Computed values

When planar layered-hexagonal GaN, constrained flat (fully relaxed cell) is calculated with HSE06 on r2SCAN+rVV10 geometries (remark: this method missed its lab check), the calculated band gap is 2.75 eV.
When gadolinium-doped Hf0.5Zr0.5O2, antipolar orthorhombic phase (Pbca), 6.25% of cation sites doped, 1.56% of oxygen sites vacant as compensation (εxx = εyy = 0% referred to the polar phase's (111) plane, this phase's own lowest-energy orientation, one SQS realization, Hf15Zr15Gd2O63) is calculated with r2SCAN+rVV10 (remark: not checked against measurements; 4f levels left out), the calculated band gap (counting any defect levels) is 3.94 eV.
We ran HSE06 on r2SCAN+rVV10 geometries on the polar Pca2₁ phase of ZrO2 with 6.25 cat.% Ti (εxx = εyy = +2% referred to the polar phase's (001) plane, this phase's own lowest-energy orientation, one SQS realization, Zr30Ti2O64) (remark: not checked against measurements) and found that its calculated band gap (counting any defect levels) is 4.77 eV.
We ran HSE06 on r2SCAN+rVV10 geometries on polar orthorhombic ZrO2 whose cation sites are 6.25% Al and 6.25% Y, with 3.12% of the O sites vacant to compensate (zero external stress, random alloy modelled by one Zr28Al2Y2O62 SQS) (remark: not checked against measurements; a more distorted form of the stress-free polar phase is lower) and found that its calculated band gap (counting any defect levels) is 4.90 eV.
When polar orthorhombic HfO2 (space group 29) with cation-site Gd at 6.25% and compensating O vacancies on 1.56% of the O sublattice ((111) film, -3% biaxial strain, one Hf30Gd2O63 SQS) is calculated with DFT-LDA (remark: not checked against measurements; 4f levels left out), the calculated band gap (counting any defect levels) is 3.25 eV.
We ran r2SCAN meta-GGA on Ce-doped orthorhombic Pbcn HfO2 with 6.25% of cation sites doped (εxx = εyy = -3% referred to the polar phase's (001) plane, this phase's own lowest-energy orientation, one SQS realization, Hf30Ce2O64) (remark: not checked against measurements) and found that its calculated band gap (counting any defect levels) is 2.54 eV.
We ran HSE06 hybrid DFT on wurtzite Al0.83Sc0.17N with Y on 8.33% of the cation sites (stress-free, one quasi-random Al36Sc8Y4N48 cell) (remark: this method missed its lab check) and found that its calculated band gap (counting any defect levels) is 4.71 eV.
We ran HSE06 on r2SCAN+rVV10 geometries on a 4-layer stack of GaSe in AbbA BccB AbbA BccB stacking (sites lettered from the bottom, anions in capitals) (remark: not checked against measurements) and found that its calculated band gap is 2.12 eV.
We ran DFT-LDA on m-phase Hf0.5Zr0.5O2 (P21/c) containing lutetium at 3.12% and tantalum at 3.12% of all cations (zero external stress, random alloy modelled by one Hf15Zr15LuTaO64 SQS) (remark: not checked against measurements) and found that its calculated band gap (counting any defect levels) is 3.56 eV.
When wz-GaN:Zn,Ta with 8.33% Zn and 4.17% Ta as percentages of all cation sites (zero external stress, random alloy modelled by one Ga42Zn4Ta2N48 SQS) is calculated with HSE06 hybrid DFT (remark: this method missed its lab check), the calculated band gap (counting any defect levels) is 2.96 eV.
When w-AlN:Y with Y at 16.7% of cation sites, filling adjacent (0001) cation layers successively (mechanically free, Al40Y8N48 cell, homogeneous polarity inversion along the layered hexagonal pathway) is calculated with HSE06 on r2SCAN+rVV10 geometries, the calculated band gap (at the transition state) is 3.64 eV.
When polar orthorhombic (Pca21) ZrO2 with Ga on 3.12% of the cation sites and F on 1.56% of the anion sites (stress-free, one quasi-random Zr31GaO63F cell, lowest unconstrained path found for polarization reversal in 32 formula units) is calculated with HSE06 on r2SCAN+rVV10 geometries, the calculated band gap (at the transition state) is 5.73 eV.
When Ce-substituted Hf0.5Zr0.5O2 with the tetragonal P42/nmc structure and an Ce cation fraction of 12.5% (εxx = εyy = +2% referred to the polar phase's (111) plane, this phase's own lowest-energy orientation, one SQS realization, Hf14Zr14Ce4O64) is calculated with r2SCAN+rVV10 (remark: not checked against measurements; the tetragonal cell is distorted, and is tetragonal only on average), the calculated band gap (counting any defect levels) is 2.41 eV.
We ran DFT-LDA on Sr2ZrO4 in No. 138 (remark: this method missed its lab check) and found that its calculated band gap is 3.29 eV.
When single-layer SnSe with the SnS-type structure (under +1% biaxial strain, relaxed from a polar initial structure) is calculated with DFT-LDA (remark: not checked against measurements), the calculated band gap is 0.68 eV.
We ran DD-PBE0 on r2SCAN+rVV10 geometries on an anatase cell of 8 TiO2 units in which scandium replaces 4 of the titanium atoms and 2 oxygen atoms are missing (minimum-energy configuration among those examined, no residual stress, sp. gr. C2/m) (remark: not checked against measurements; the anatase cell is partly reconstructed) and found that its calculated band gap is 5.89 eV.
We ran DFT (PBEsol) on polar orthorhombic HfO2 (space group 29) with cation-site Ni at 9.38% and compensating O vacancies on 4.69% of the O sublattice (zero external stress, random alloy modelled by one Hf29Ni3O61 SQS) (remark: not checked against measurements) and found that its calculated band gap (counting any defect levels) is 0.37 eV.
We ran DD-PBE0 on r2SCAN+rVV10 geometries on perovskite BaZrO3 with 4 Ca for Ba in 8 formula units (one quasi-random cell, stress-free, space group Pm) (remark: not checked against measurements) and found that its calculated band gap is 5.36 eV.
We ran HSE06 on r2SCAN+rVV10 geometries on the 180° wall between polar domains on the (10-10) plane of wurtzite ZnO (m-plane IDB*, +5% basal-plane biaxial strain) (remark: not checked against measurements; small changes of the gap are unreliable) and found that its calculated band gap (of a single domain, on the supercell's k-mesh) is 2.49 eV, its calculated band gap (with the walls, on the supercell's k-mesh) is 2.49 eV, its valence band maximum relative to that of a single domain is 0.01 eV and its CBM relative to the single-domain CBM is 0.01 eV.
We ran HSE06 on r2SCAN+rVV10 geometries on the polar Pca2₁ phase of ZrO2 with 6.25 cat.% Ce ((111) film, in-plane biaxial strain -1%, a single quasi-random Zr30Ce2O64 configuration, best (lowest) unconstrained path found for reversing P in 32 f.u.) and found that its calculated band gap (at the transition state) is 4.09 eV.
When polar orthorhombic (Pca21) Hf0.5Zr0.5O2 with La on 6.25% of the cation sites, Ga on 6.25% of the cation sites and compensating vacancies on 3.12% of the O sites (stress-free, one quasi-random Hf14Zr14La2Ga2O62 cell) is calculated with DFT-LDA (remark: not checked against measurements), the calculated band gap (counting any defect levels) is 3.45 eV.
We ran r2SCAN+rVV10 on tetragonal P42/nmc ZrO2 with Sc substituting 6.25% of the cation sites and F substituting 3.12% of the anion sites (zero external stress, random alloy modelled by one Zr30Sc2O62F2 SQS) (remark: not checked against measurements) and found that its calculated band gap (counting any defect levels) is 4.60 eV.
When tetragonal (P42/nmc) Hf0.5Zr0.5O2 doped with Ge on 3.12% of the cation sites, plus uncompensated vacancies on 1.56% of the O sites (zero external stress, random alloy modelled by one Zr16Hf15GeO63 SQS) is calculated with HSE06 on r2SCAN+rVV10 geometries (remark: not checked against measurements; the tetragonal cell is distorted, and is tetragonal only on average), the calculated band gap (counting any defect levels) is 3.95 eV.
We ran DFT (PBEsol) on wurtzite AlN with Sr on 4.17% of the cation sites and Hf on 4.17% of the cation sites (stress-free, one quasi-random Al44Sr2Hf2N48 cell) (remark: the same calculation in HSE06 missed its lab check) and found that its calculated band gap (counting any defect levels) is 3.09 eV.